Relaxed structures from a DFT study of these cases:
- a P vacancy with added H near the interface of Al2O3 on In-terminated InP(001)
- a P vacancy near the interface of Al2O3 on In-terminated InP(001)

They can include metastable forms and reference structures, such as a clean host or a free molecule. Learned potentials proposed many of the starting structures, and made any amorphous part.

A periodic cell (Al58H3In56O98P47, charge +1, net moment 1 μB), relaxed in r2SCAN:
262
Lattice="11.8136 0 0 0 11.8136 0 0.3338 0.4991 31.6408" pbc="T T T"
In 0.518 0.133 0.065
In 8.986 3.052 0.145
O 7.895 10.853 0.118
In 2.761 3.314 0.23
In 11.516 6.285 0.165
In 6.064 0.04 0.428
In 8.926 9.224 0.903
In 2.932 9.077 0.985
P 4.51 4.771 1.542
P 7.401 1.788 1.694
P 10.277 4.651 1.692
P 1.532 1.721 1.819
P 1.348 7.412 1.843
P 7.299 7.495 1.754
P 10.64 10.79 1.847
P 4.533 10.643 2.026
In 5.88 3.286 3.131
In 8.953 0.313 3.187
In 11.803 3.2 3.182
In 3.05 6.079 3.216
In 8.83 6.1 3.239
In 11.847 9.118 3.301
In 2.959 0.333 3.378
In 5.958 8.996 3.357
P 4.52 1.793 4.731
P 10.341 1.785 4.746
P 1.519 4.632 4.681
P 7.358 4.655 4.729
P 10.336 7.598 4.7
P 7.48 10.585 4.672
P 4.399 7.598 4.78
P 1.527 10.571 4.787
In 11.854 6.138 6.149
In 5.975 0.239 6.157
In 11.813 0.258 6.183
In 2.98 3.198 6.201
In 8.851 3.217 6.218
In 5.92 6.137 6.219
In 8.899 9.101 6.186
In 2.975 9.111 6.265
P 1.492 1.723 7.668
P 7.397 1.719 7.696
P 4.44 4.668 7.694
P 10.35 4.705 7.666
P 1.476 7.613 7.686
P 7.397 7.647 7.669
P 4.476 10.612 7.677
P 10.352 10.584 7.676
In 2.974 0.262 9.144
In 11.822 3.21 9.119
In 2.966 6.145 9.145
In 8.873 6.177 9.145
In 5.92 9.113 9.149
In 11.805 9.092 9.145
In 8.877 0.24 9.154
In 5.913 3.196 9.164
P 10.355 1.744 10.614
P 1.475 4.684 10.62
P 7.369 4.72 10.632
P 4.45 7.606 10.623
P 1.477 10.583 10.602
P 7.383 10.587 10.632
P 4.424 1.742 10.656
P 10.345 7.624 10.661
In 2.93 9.063 12.038
In 11.81 0.234 12.072
In 5.933 0.276 12.102
In 2.951 3.246 12.103
In 8.867 3.242 12.051
In 11.852 6.152 12.118
In 8.835 9.097 12.1
In 5.893 6.163 12.169
P 7.397 1.812 13.546
P 4.42 10.531 13.471
P 10.236 10.664 13.542
P 1.481 1.743 13.578
P 10.367 4.669 13.615
P 7.431 7.597 13.645
P 1.453 7.676 13.613
P 4.354 4.711 13.67
In 11.441 2.808 14.942
In 2.973 11.998 14.933
In 11.597 9.084 14.96
In 5.94 9.177 14.985
In 8.843 0.38 15.091
In 5.909 3.239 15.054
In 8.93 6.12 15.161
In 2.846 6.169 15.177
P 4.69 1.395 16.377
P 1.336 10.629 16.365
P 4.598 7.577 16.521
P 7.242 10.785 16.472
P 7.459 4.56 16.627
P 10.484 7.546 16.636
P 10.463 1.456 16.772
In 2.971 9.136 17.492
In 8.845 9.181 17.536
H 0.541 7.567 17.683
In 3.142 2.684 17.755
In 6.417 6.431 17.951
In 8.909 2.931 18.136
In 1.949 5.284 18.114
O 1.345 7.57 18.29
In 6.096 0.325 18.466
O 7.346 8.117 18.606
In 1.012 11.65 18.674
O 1.578 1.821 18.885
O 7.78 1.394 19.168
O 4.551 3.253 19.189
O 2.712 10.318 19.189
H 9.556 4.018 19.314
O 8.593 10.265 19.389
O 3.416 5.915 19.623
O 4.349 0.683 19.747
O 0.817 4.529 19.838
O 5.629 10.218 19.813
Al 0.81 8.207 19.873
O 11.197 9.187 19.913
Al 7.139 9.289 19.927
Al 4.702 4.755 20.012
O 6.097 5.83 19.965
Al 1.141 2.818 20.266
Al 4.006 10.844 20.312
O 11.624 11.612 20.329
Al 10.053 10.667 20.365
Al 4.408 2.185 20.796
O 11.77 7.001 20.844
O 2.261 8.262 20.912
Al 7.952 1.396 20.975
O 11.411 2.433 20.997
Al 3.11 6.756 21.142
O 6.248 2.144 21.177
O 2.627 2.874 21.244
O 9.528 0.46 21.342
Al 0.442 5.42 21.319
O 7.139 8.237 21.4
Al 6.22 6.699 21.545
O 4.76 4 21.61
Al 10.814 8.367 21.625
O 8.514 3.043 21.723
O 9.501 9.618 21.704
Al 11.361 0.787 21.892
O 3.164 10.593 21.927
Al 10.245 3.225 22.117
O 2.115 5.586 22.058
O 4.546 6.881 22.099
O 7.294 11.913 22.148
Al 6.714 3.642 22.172
O 10.892 4.873 22.328
O 4.269 1.072 22.361
Al 2.126 9.218 22.492
O 1.246 0.878 22.581
Al 3.057 4.037 22.598
O 6.91 5.422 22.566
O 0.313 9.1 22.622
O 9.754 7.382 22.663
Al 8.371 8.597 22.744
Al 5.944 1.02 22.848
Al 8.923 11.493 23.039
Al 2.833 12.037 23.043
O 10.807 11.472 23.285
O 10.967 2.264 23.424
O 6.453 2.65 23.612
Al 10.206 5.982 23.616
O 2.818 8.055 23.678
O 1.586 3.714 23.752
O 4.119 4.721 23.883
O 8.478 9.987 23.924
Al 1.055 2.016 23.984
Al 3.774 6.531 24.003
Al 11.781 10.238 23.99
O 7.544 7.704 24.06
O 8.779 1.122 24.154
O 1.811 10.339 24.167
Al 7.183 6.01 24.269
O 8.895 5.177 24.437
O 6.123 0.4 24.607
O 2.779 1.206 24.56
O 11.673 6.337 24.56
Al 7.282 1.718 24.84
O 5.277 6.839 24.848
Al 1.138 5.088 24.867
Al 10.259 1.617 25.093
Al 2.381 8.939 25.171
Al 8.13 8.944 25.342
O 12.048 1.42 25.42
Al 5.018 4.492 25.387
O 6.749 4.746 25.427
O 2.566 5.961 25.363
O 10.981 9.551 25.393
O 6.334 9.554 25.612
O 9.413 7.587 25.767
Al 8.489 4.119 25.902
Al 11.33 7.753 25.858
O 10.185 3.312 25.957
Al 3.671 1.361 26.089
O 4.6 2.919 26.137
Al 5.388 8.147 26.058
Al 6.059 11.223 26.085
O 7.791 2.497 26.274
O 1.225 8.303 26.316
O 3.702 8.737 26.291
O 1.025 4.265 26.444
O 9.705 0.457 26.485
O 4.542 11.781 26.766
O 8.573 9.723 26.924
Al 10.25 10.514 26.886
Al 0.732 0.966 27.012
O 4.477 5.294 26.985
Al 2.603 5.072 27.146
Al 11.388 3.584 27.239
O 11.087 6.525 27.185
Al 9.319 6.638 27.249
O 6.573 7.43 27.225
O 12.047 11.159 27.224
O 2.372 1.426 27.326
O 8.647 5.036 27.44
O 6.916 12.085 27.415
Al 8.409 1.278 27.605
Al 2.58 8.088 27.697
Al 4.802 3.622 27.897
O 11.514 1.99 28.044
O 1.916 6.429 28.084
Al 5.554 6.307 28.24
Al 7.66 8.851 28.278
O 3.062 3.786 28.373
O 10.805 9.416 28.416
O 4.159 7.549 28.464
Al 5.371 12.15 28.548
O 4.874 2.057 28.634
O 6.157 4.608 28.618
Al 12.081 6.134 28.555
O 6.087 9.668 28.623
O 8.841 7.465 28.675
O 8.583 2.67 28.774
O 11.669 4.429 28.813
O 1.996 9.517 28.814
Al 0.401 10.362 28.766
Al 7.885 4.246 28.909
Al 3.056 1.91 28.959
O 9.208 12.112 29.036
Al 10.645 1.229 29.424
O 3.676 11.936 29.354
Al 5.152 8.536 29.548
Al 10.018 8.394 29.688
O 11.476 7.114 29.804
O 8.477 9.537 29.784
O 6.09 7.068 29.908
O 11.792 11.715 29.882
Al 3.006 10.483 29.957
Al 8.043 11.206 30.006
O 6.44 12.014 30.02
O 1.73 2.156 30.151
Al 0.56 3.498 30.18
O 8.115 4.837 30.609
O 10.907 2.488 30.729
O 4.145 9.339 30.694
H 4.279 2.992 30.876
O 1.277 4.752 31.192
O 10.381 8.435 31.44
O 2.086 10.809 31.411
In 6.787 6.214 31.636

A periodic cell (Al58H3In56O98P47, charge +1, net moment 1 μB), relaxed in r2SCAN:
262
Lattice="11.8136 0 0 0 11.8136 0 0.3338 0.4991 31.6408" pbc="T T T"
In 0.518 0.13 0.073
In 8.983 3.057 0.149
O 7.892 10.849 0.122
In 2.762 3.314 0.232
In 11.511 6.292 0.17
In 6.063 0.041 0.431
In 8.927 9.226 0.915
In 2.934 9.077 0.987
P 4.51 4.773 1.538
P 7.4 1.789 1.694
P 10.276 4.654 1.694
P 1.534 1.723 1.82
P 1.347 7.415 1.844
P 7.298 7.496 1.756
P 10.642 10.792 1.852
P 4.532 10.645 2.026
In 5.881 3.29 3.131
In 8.953 0.318 3.188
In 11.804 3.203 3.181
In 3.052 6.081 3.214
In 8.83 6.103 3.241
In 0.036 9.121 3.305
In 2.961 0.337 3.381
In 5.959 9.001 3.358
P 4.522 1.798 4.731
P 10.343 1.789 4.743
P 1.522 4.635 4.677
P 7.359 4.658 4.728
P 10.338 7.6 4.7
P 7.483 10.589 4.668
P 4.4 7.6 4.776
P 1.53 10.574 4.787
In 11.859 6.14 6.146
In 5.98 0.244 6.154
In 11.815 0.263 6.182
In 2.981 3.204 6.2
In 8.854 3.221 6.217
In 5.923 6.143 6.217
In 8.903 9.107 6.185
In 2.979 9.115 6.264
P 1.494 1.729 7.663
P 7.403 1.721 7.691
P 4.441 4.676 7.69
P 10.36 4.702 7.66
P 1.477 7.619 7.68
P 7.4 7.653 7.664
P 4.482 10.616 7.671
P 10.353 10.591 7.674
In 2.978 0.268 9.133
In 11.821 3.205 9.125
In 2.967 6.155 9.141
In 8.888 6.184 9.13
In 5.928 9.122 9.147
In 11.809 9.099 9.14
In 8.881 0.247 9.156
In 5.917 3.201 9.153
P 4.432 1.743 10.641
P 10.357 1.74 10.627
P 1.478 4.689 10.613
P 7.388 4.721 10.607
P 4.447 7.622 10.614
P 1.476 10.598 10.591
P 7.392 10.592 10.633
P 10.351 7.629 10.651
In 2.934 9.093 12.029
In 11.81 0.222 12.09
In 5.936 0.283 12.098
In 2.951 3.239 12.084
In 8.866 3.25 12.054
In 5.921 6.177 12.125
In 11.851 6.153 12.111
In 8.849 9.103 12.1
P 7.402 1.809 13.549
P 4.415 10.559 13.475
P 1.484 1.752 13.572
P 4.416 4.689 13.61
P 10.349 4.696 13.613
P 7.42 7.612 13.624
P 1.446 7.701 13.589
P 10.268 10.62 13.569
In 11.436 2.829 14.913
In 2.985 6.256 15.008
In 5.961 9.219 14.971
In 2.967 12.015 14.956
In 8.864 0.365 15.07
In 5.913 3.22 15.075
In 11.597 9.031 15.054
In 8.927 6.174 15.168
P 4.611 1.468 16.429
P 1.343 10.631 16.363
P 4.631 7.62 16.503
P 7.246 10.815 16.476
P 7.468 4.562 16.631
P 10.484 1.453 16.739
P 10.478 7.481 16.711
In 2.895 9.063 17.526
In 8.83 9.16 17.511
In 3.042 2.829 17.765
In 2.145 5.616 17.822
In 6.413 6.428 17.945
In 8.916 2.918 18.088
O 1.535 7.577 18.302
In 6.071 0.359 18.453
O 7.332 8.113 18.605
In 1.044 11.62 18.678
O 1.552 1.823 18.906
O 7.784 1.425 19.164
O 4.528 3.241 19.191
H 9.779 3.988 19.198
O 2.735 10.336 19.189
O 8.601 10.255 19.374
H 11.555 4.374 19.494
O 3.41 5.875 19.623
O 4.362 0.677 19.774
Al 0.808 8.129 19.772
O 5.639 10.218 19.822
O 0.625 4.459 19.914
O 11.226 9.168 19.913
Al 7.143 9.289 19.92
Al 4.702 4.739 20.015
O 6.097 5.816 19.966
Al 10.063 10.639 20.344
Al 4.017 10.835 20.314
O 11.621 11.612 20.321
Al 1.132 2.696 20.351
Al 4.413 2.182 20.79
O 11.752 6.962 20.814
O 2.219 8.249 20.926
Al 7.948 1.394 20.972
O 11.367 2.409 21.03
Al 3.102 6.764 21.109
O 6.247 2.147 21.178
O 2.614 2.903 21.246
O 9.517 0.443 21.346
Al 0.424 5.45 21.449
O 7.142 8.229 21.395
Al 6.212 6.698 21.54
O 4.754 3.99 21.618
Al 10.836 8.36 21.604
O 8.508 3.046 21.722
O 9.511 9.603 21.689
Al 11.337 0.752 21.895
O 3.162 10.591 21.933
O 2.113 5.57 22.031
O 4.531 6.876 22.088
Al 10.221 3.213 22.171
Al 6.705 3.643 22.177
O 7.284 11.919 22.152
O 4.25 1.093 22.373
O 10.865 4.864 22.386
Al 2.113 9.207 22.476
O 1.239 0.9 22.56
Al 3.068 4.037 22.608
O 6.895 5.422 22.572
O 0.305 9.079 22.646
O 9.768 7.378 22.659
Al 8.382 8.586 22.73
Al 5.931 1.023 22.849
Al 8.913 11.49 23.036
Al 2.82 12.031 23.045
O 10.805 11.463 23.29
O 10.961 2.265 23.462
O 6.449 2.65 23.616
O 1.578 3.719 23.75
Al 10.176 6.004 23.663
O 2.814 8.06 23.682
O 4.116 4.73 23.887
O 8.482 9.98 23.912
Al 1.042 2.016 23.993
Al 3.775 6.543 24.004
Al 11.773 10.224 23.996
O 7.554 7.698 24.055
O 8.777 1.116 24.16
O 1.803 10.352 24.167
Al 7.152 6.014 24.279
O 8.87 5.171 24.452
O 6.114 0.399 24.607
O 2.759 1.205 24.563
O 11.675 6.335 24.566
Al 7.278 1.712 24.841
O 5.283 6.851 24.842
Al 1.135 5.085 24.884
Al 10.251 1.614 25.116
Al 2.382 8.953 25.168
Al 8.133 8.94 25.332
O 12.043 1.415 25.435
Al 5.004 4.479 25.394
O 6.73 4.743 25.437
O 2.564 5.96 25.367
O 10.976 9.55 25.406
O 6.336 9.555 25.606
O 9.422 7.574 25.754
Al 8.472 4.116 25.914
Al 11.336 7.756 25.867
O 10.174 3.311 25.974
Al 3.658 1.354 26.091
O 4.584 2.912 26.14
Al 5.387 8.154 26.06
Al 6.053 11.22 26.085
O 7.781 2.491 26.276
O 1.228 8.308 26.315
O 3.701 8.742 26.289
O 9.697 0.454 26.496
O 1.023 4.258 26.454
O 4.534 11.776 26.764
O 8.573 9.711 26.917
Al 10.246 10.51 26.894
Al 0.727 0.963 27.025
O 4.471 5.291 26.986
Al 2.6 5.07 27.157
O 11.088 6.526 27.19
Al 9.319 6.636 27.247
O 6.57 7.428 27.221
O 12.042 11.156 27.234
O 2.367 1.423 27.334
Al 11.382 3.58 27.25
O 8.638 5.038 27.446
O 6.91 12.08 27.417
Al 8.399 1.277 27.615
Al 2.578 8.088 27.695
Al 4.797 3.618 27.903
O 11.508 1.987 28.054
O 1.911 6.429 28.087
Al 5.552 6.306 28.239
Al 7.654 8.849 28.273
O 3.059 3.784 28.382
O 10.8 9.414 28.421
O 4.156 7.547 28.46
O 4.872 2.051 28.635
O 6.149 4.607 28.622
Al 12.077 6.133 28.563
O 6.077 9.666 28.611
Al 5.367 12.143 28.551
O 8.838 7.465 28.67
O 8.566 2.671 28.778
O 11.665 4.428 28.82
O 1.993 9.513 28.817
Al 0.397 10.357 28.775
Al 7.877 4.248 28.916
Al 3.054 1.906 28.967
O 9.202 12.113 29.045
Al 10.643 1.223 29.435
O 3.673 11.931 29.356
Al 5.149 8.536 29.544
Al 10.009 8.393 29.691
O 11.47 7.114 29.809
O 8.466 9.534 29.779
O 6.089 7.07 29.904
O 11.787 11.709 29.891
Al 3.004 10.479 29.96
Al 8.039 11.202 30.012
O 6.435 12.007 30.023
O 1.724 2.151 30.154
Al 0.557 3.495 30.187
O 8.111 4.842 30.612
O 10.902 2.487 30.734
O 4.144 9.336 30.694
H 4.273 2.984 30.877
O 1.277 4.751 31.193
O 10.373 8.439 31.441
O 2.084 10.805 31.413
In 6.784 6.221 31.637

A periodic cell (Al58H3In56O98P47, charge +1, net moment 1 μB), relaxed in r2SCAN:
262
Lattice="11.8136 0 0 0 11.8136 0 0.3338 0.4991 31.6408" pbc="T T T"
In 6.445 5.723 -0.002
In 0.507 0.141 0.069
In 8.977 3.061 0.149
O 7.891 10.86 0.117
In 2.753 3.32 0.232
In 11.505 6.296 0.165
In 6.06 0.044 0.434
In 8.919 9.232 0.909
In 2.924 9.085 0.986
P 4.508 4.769 1.545
P 7.399 1.789 1.699
P 10.275 4.655 1.694
P 1.532 1.723 1.821
P 1.345 7.414 1.842
P 7.298 7.496 1.758
P 10.638 10.79 1.853
P 4.532 10.642 2.031
In 5.879 3.285 3.137
In 8.952 0.314 3.193
In 11.802 3.201 3.183
In 3.047 6.079 3.216
In 8.828 6.1 3.244
In 11.845 9.116 3.307
In 2.958 0.334 3.383
In 5.956 8.994 3.362
P 4.524 1.787 4.738
P 10.347 1.781 4.749
P 1.523 4.628 4.683
P 7.361 4.65 4.734
P 10.339 7.591 4.707
P 7.485 10.578 4.674
P 4.402 7.59 4.783
P 1.531 10.565 4.79
In 5.982 0.229 6.16
In 11.818 0.251 6.187
In 2.982 3.193 6.206
In 8.856 3.21 6.222
In 5.922 6.13 6.224
In 11.857 6.128 6.155
In 8.902 9.094 6.193
In 2.978 9.103 6.269
P 1.502 1.711 7.673
P 7.41 1.703 7.698
P 4.445 4.658 7.7
P 10.362 4.685 7.673
P 1.482 7.601 7.689
P 7.403 7.634 7.675
P 4.488 10.595 7.68
P 10.36 10.574 7.681
In 2.989 0.248 9.143
In 11.828 3.186 9.133
In 8.884 6.162 9.146
In 11.813 9.079 9.149
In 8.89 0.228 9.163
In 5.922 3.177 9.16
In 2.968 6.133 9.153
In 5.924 9.094 9.16
P 10.373 1.714 10.64
P 1.486 4.661 10.628
P 7.386 4.691 10.625
P 4.451 7.589 10.636
P 1.493 10.57 10.599
P 7.396 10.572 10.635
P 4.443 1.722 10.658
P 10.357 7.605 10.66
In 11.841 0.2 12.097
In 5.953 0.259 12.11
In 2.965 3.218 12.106
In 8.879 3.223 12.062
In 11.858 6.128 12.123
In 2.93 9.055 12.051
In 8.847 9.078 12.098
In 5.899 6.12 12.155
P 4.426 10.533 13.479
P 1.514 1.72 13.604
P 7.429 1.776 13.568
P 10.361 4.661 13.626
P 7.429 7.564 13.61
P 1.457 7.651 13.613
P 10.294 10.588 13.555
P 4.389 4.655 13.674
In 11.478 2.822 14.941
In 5.931 9.126 14.945
In 11.586 8.973 15.039
In 2.996 11.971 14.986
In 8.94 0.349 15.06
In 5.933 3.182 15.086
In 2.887 6.156 15.139
In 8.919 6.133 15.17
P 1.33 10.582 16.337
P 7.35 10.691 16.369
P 4.649 1.415 16.492
P 4.593 7.584 16.506
P 7.449 4.558 16.639
P 10.493 7.414 16.715
P 10.499 1.476 16.79
In 2.853 9.01 17.534
In 8.866 9.082 17.563
In 3.076 2.95 17.657
In 6.383 6.439 17.949
In 8.926 2.966 18.125
In 1.878 5.496 18.13
O 1.487 7.562 18.333
In 6.283 12.047 18.28
O 7.26 8.159 18.618
In 0.922 11.654 18.585
O 1.734 1.765 18.936
O 7.793 1.396 19.143
O 4.469 3.252 19.22
O 2.703 10.351 19.156
H 9.579 4.014 19.331
H 3.233 0.982 19.367
O 8.574 10.283 19.364
O 3.427 5.922 19.647
O 0.832 4.522 19.826
Al 0.793 8.171 19.794
O 5.641 10.393 19.805
O 4.054 0.732 19.851
O 11.185 9.186 19.903
Al 7.113 9.342 19.932
Al 4.693 4.762 20.02
O 6.1 5.825 19.97
Al 1.17 2.818 20.261
Al 10.045 10.664 20.346
Al 3.945 10.794 20.328
O 11.61 11.622 20.292
O 11.749 6.993 20.817
Al 4.381 2.263 20.886
O 2.22 8.28 20.931
Al 7.938 1.388 20.954
O 11.425 2.431 20.973
O 6.223 2.124 21.15
Al 3.088 6.783 21.14
O 9.522 0.465 21.325
O 2.613 2.898 21.305
Al 0.431 5.42 21.3
O 7.094 8.278 21.396
Al 6.203 6.714 21.543
O 4.77 4.008 21.627
Al 10.811 8.367 21.601
O 8.501 3.038 21.694
O 9.483 9.62 21.683
Al 11.362 0.785 21.869
O 3.162 10.577 21.951
Al 10.241 3.22 22.088
O 2.094 5.606 22.063
O 4.529 6.9 22.102
O 7.293 11.907 22.137
Al 6.714 3.644 22.155
O 10.88 4.869 22.31
O 4.274 1.065 22.387
Al 2.089 9.211 22.496
O 1.244 0.877 22.572
Al 3.016 4.077 22.634
O 6.905 5.431 22.555
O 9.736 7.383 22.639
O 0.281 9.093 22.64
Al 8.36 8.605 22.731
Al 5.949 1.007 22.854
Al 8.923 11.496 23.026
Al 2.824 12.032 23.059
O 10.801 11.474 23.263
O 10.961 2.268 23.404
O 6.463 2.645 23.59
Al 10.197 5.985 23.593
O 2.797 8.068 23.693
O 1.56 3.731 23.773
O 4.103 4.745 23.888
O 8.475 9.992 23.915
Al 1.041 2.023 23.973
Al 3.756 6.554 24.011
O 7.528 7.712 24.047
Al 11.759 10.242 23.991
O 8.778 1.127 24.141
O 1.789 10.355 24.169
Al 7.186 6.014 24.257
O 8.889 5.183 24.426
O 6.133 0.402 24.607
O 2.764 1.221 24.561
O 11.651 6.348 24.556
Al 7.286 1.726 24.832
Al 1.113 5.105 24.884
O 5.257 6.849 24.862
Al 10.25 1.629 25.087
Al 2.363 8.96 25.179
Al 8.117 8.953 25.335
O 12.035 1.424 25.411
Al 5.005 4.529 25.395
O 6.74 4.758 25.418
O 2.549 5.971 25.374
O 10.961 9.563 25.397
O 6.32 9.563 25.609
O 9.392 7.597 25.765
Al 8.481 4.129 25.896
Al 11.311 7.765 25.856
O 10.177 3.322 25.951
Al 3.66 1.383 26.088
O 4.587 2.945 26.133
Al 5.371 8.161 26.067
Al 6.053 11.232 26.088
O 7.784 2.507 26.266
O 1.206 8.316 26.319
O 3.685 8.755 26.297
O 9.692 0.469 26.479
O 1.006 4.28 26.459
O 4.534 11.8 26.758
O 8.557 9.735 26.919
Al 10.234 10.526 26.887
Al 0.72 0.979 27.006
O 4.465 5.313 26.995
Al 11.368 3.596 27.245
Al 2.589 5.085 27.154
O 11.071 6.537 27.183
Al 9.303 6.649 27.248
O 6.56 7.443 27.231
O 12.034 11.172 27.225
O 2.359 1.441 27.323
O 8.637 5.045 27.436
O 6.906 12.096 27.419
Al 8.4 1.289 27.603
Al 2.565 8.1 27.702
Al 4.791 3.636 27.897
O 11.501 1.999 28.041
O 1.901 6.441 28.091
Al 5.543 6.321 28.248
Al 7.646 8.863 28.275
O 3.051 3.797 28.375
O 10.79 9.428 28.416
O 4.146 7.563 28.467
Al 5.362 12.162 28.55
O 4.862 2.068 28.628
O 6.147 4.62 28.619
Al 12.063 6.144 28.554
O 6.071 9.682 28.618
O 8.826 7.475 28.674
O 8.573 2.681 28.768
O 11.649 4.44 28.82
O 1.982 9.529 28.817
Al 0.388 10.372 28.766
Al 7.875 4.256 28.908
Al 3.044 1.922 28.958
O 9.199 12.122 29.034
O 3.665 11.947 29.35
Al 10.637 1.237 29.424
Al 5.141 8.55 29.549
Al 10.003 8.405 29.687
O 11.461 7.124 29.803
O 8.461 9.547 29.78
O 6.076 7.081 29.913
O 11.781 11.723 29.885
Al 2.995 10.496 29.959
Al 8.034 11.217 30.006
O 6.431 12.025 30.023
O 1.716 2.165 30.149
Al 0.548 3.508 30.184
O 8.106 4.844 30.609
O 10.896 2.495 30.73
O 4.136 9.354 30.695
H 4.263 3.001 30.868
O 1.269 4.759 31.194
O 10.368 8.445 31.439
O 2.079 10.821 31.415
